Simulation summary

Within r²SCAN, the (010) TiMn$_{2}$Se$_{4}$ surface in No. 8 (5.2 Å film) is found to have an avg. NN distance r$_{NN}$ of 2.456 Å, a distance between the top and bottom atomic planes of the slab of 6.153 Å and a separation of the closest pair of atoms of 2.358 Å. Within DFT-LDA, SnTeS in No. 105 (remark: doubtful: it relaxed to a cell whose proportions differ from the given one's by over 8%) is found to have a volume per atom of 28.5 Å³/atom. Iodine at the tellurium position (I$_{Te}$) (5-fold site) in Sc$_{4}$Te$_{4}$Se in No. 12 (1 in 12) was studied in GGA-PBEsol, where its substitutional energy equals 0.28 eV. Palladium at the nickel position (Pd$_{Ni}$) in Al$_{3}$NiPtCo in No. 123 (1 in 8) was studied in GGA-PBEsol, where its substitutional energy equals -0.26 eV. Within PET-OMat-S (machine-learned potential), Ba3Hf2ZrP6 in C2/m is found to have a Voigt–Reuss–Hill shear modulus of 44.26 GPa, an isotropic Young's modulus in the Voigt–Reuss–Hill (VRH) scheme of 110.5 GPa, a maximum zone-centre vibrational frequency of the computational cell of 310.6 1/cm, an enthalpy of mixing ΔH$_{mix}$ from the R$\bar{3}$m end members BaZrP$_{2}$ and BaHfP$_{2}$ of 0.196 meV per atom, a polycrystalline Poisson's ratio ν (Hill average) of 0.248 and a longitudinal acoustic velocity (polycrystalline average) of 4.763 km s⁻¹. Platinum at the iridium position (Pt$_{Ir}$) in IrV$_{3}$Zr$_{2}$ in No. 166 (12.5% Pt) was studied in MGGAC (remark: doubtful: the average over energy may be far from the value at the Fermi level itself, and can even change the other way), where its electronic density of states near the Fermi level (within about 0.4 eV) equals 0.722 states/eV per atom. In$_{6}$Cu$_{2}$CoNi$_{6}$ in No. 148 was studied in PET-OMat-S (machine-learned potential), where its Voigt–Reuss–Hill shear modulus equals 33.46 GPa, its isotropic Young's modulus in the Voigt–Reuss–Hill (VRH) scheme equals 90.83 GPa, its maximum zone-centre vibrational frequency of the computational cell equals 235.1 1/cm, its enthalpy of mixing ΔH$_{mix}$ from the P$\bar{3}$m1 end members Ni$_{2}$CuIn$_{2}$ and Ni$_{2}$CoIn$_{2}$ equals -1.677 meV per atom, its polycrystalline Poisson's ratio ν (Hill average) equals 0.357 and its longitudinal acoustic velocity (polycrystalline average) equals 4.236 km s⁻¹. Within PET-OMat-S (machine-learned potential), KGeTe$_{3}$ in No. 2 (remark: without LO-TO splitting) is found to have a highest phonon wavenumber at q = 0 (without LO–TO splitting) of 226 1/cm. Within GGA-PBEsol, Sb substituting for Fe in Fe2O3 in R-3c (1 in 16) is found to have an electronic density of states near the Fermi level (within about 0.4 eV) of 0.728 states/eV per atom, a spin polarization near the Fermi level of -61.40 %, a net spin magnetisation per cell of 16.97 Bohr magnetons and a largest local magnetic moment (spin contribution) of 3.240 Bohr magnetons. Within r²SCAN, the (101) ordered In$_{0.5}$Ga$_{0.5}$Te surface in No. 140 (5.2 Å film) is found to have a conduction band minimum below the vacuum level of 4.20 eV. Lanthanum at the strontium position (La$_{Sr}$) (3-fold site) in InPd$_{2}$Sr$_{5}$ in No. 69 (1 in 20) was studied in r2SCAN+SOC (remark: doubtful: it includes the strain energy of another functional's geometry), where its substitutional energy equals -0.08 eV. Within HSE, the (11$\bar{2}$0) Sn$_{2}$Ir$_{2}$Mg surface in No. 164 (8.9 Å film) is found to have a workfunction of 4.36 eV. Within GGA-PBEsol, a neutral tellurium vacancy (V$_{Te}$) (site 2 of 2) in Y$_{4}$AsTe$_{3}$ in No. 65 (32-atom cell, from the pure elements) is found to have a formation energy of 3.49 eV. Within BEEF-vdW, Pt3Sn4 in R-3m is found to have a formation energy per atom of -0.46 eV/atom. Within B3PW91, ordered In$_{0.5}$Ga$_{0.5}$P in No. 166 is found to have a computed largest energy gap near the Fermi level of 1.039 eV and a computed HOMO-LUMO energy gap ΔE$_{HL}$ of 1.039 eV. Experiment gives In0.5Ga0.5P (alloy, F-43m) a band gap of 1.92 eV (298 K, totally disordered alloy, near 1:1 Ga:In). Sn$_{2}$O$_{3}$ (ditin trioxide) in No. 148 was studied in r²SCAN (remark: doubtful), where its electron effective mass equals 0.96 m₀.